crystal & symmetry & system & theory & electronic density of states near the Fermi level (within about 0.2 eV) [states/eV per atom] & ⟨vF⟩ [10⁵ m/s] \\
\hline
cubic PdIn & Pm-3m, no. 221 & (111) biaxial strain, ε∥ = +3%, ε⊥ = 0 & mTASK & 0.343 & 10.54 \\